Within r2SCAN+rVV10, AgScSe$_{2}$ (R$\bar{3}$m, rhombohedral) is found to have a theoretical density of 5.95 g cm⁻³, an energy relative to competing phases of 38 meV per atom and an atomisation energy per atom of 4.44 eV per atom. Experiment gives AgScSe2 (orthorhombic, AgErSe2 type, P212121) a density of 5.33 g/cm³ (X-ray density). Within r2SCAN, Zn4Ni3Co2Se9 (C2) is found to have a largest atomic magnetic moment of 2.22 μB and a saturation magnetisation μ_0M_s of 0.00 T. Within HSE06, RbAgF$_{4}$ (C2/m, monoclinic) is found to have a calculated E$_{gap}$ of 4.10 eV. Within r2SCAN+rVV10, α-PtO2 (P-3m1) is found to have a total magnetic moment per atom of 0.00 Bohr magnetons per atom. K$_{2}$Mn$_{3}$Te$_{4}$ (C222, orthorhombic) was studied in r2SCAN, where its largest atomic magnetic moment equals 4.32 μB, its saturation magnetisation μ_0M_s equals 0.20 T and its ferromagnetic stabilization energy relative to the lowest competing magnetic order equals -237 meV per magnetic atom. Within HSE06, Cs$_{4}$Br$_{2}$ClF (I4/mmm, tetragonal) is found to have a calculated direct band gap of 5.94 eV. CrOCl (Pmmn, orthorhombic) was studied in HSE06, where its calculated direct band gap equals 3.52 eV. Experimentally, it has a band gap of 2.8 eV. Within r2SCAN, NaAg$_{3}$Bi$_{2}$O$_{6}$ (P6$_{3}$22, hexagonal) is found to have an energy relative to competing phases of -7 meV per atom. MnOBr (P2$_{1}$/m, monoclinic) was studied in r2SCAN+rVV10, where its atomic volume equals 18.2 Å³ per atom. Within r2SCAN, CeNH (R$\bar{3}$m, rhombohedral) is found to have a theoretical density of 6.21 g cm⁻³, an energy relative to competing phases of 11 meV per atom and an atomisation energy per atom of 4.89 eV per atom. Within HSE06, SrHSeI (P6$_{3}$mc, hexagonal) is found to have a calculated direct band gap of 4.38 eV. PdAl$_{2}$Cl$_{8}$ (P2$_{1}$/c, monoclinic) was studied in r2SCAN+rVV10, where its formation enthalpy equals -1.50 eV per atom.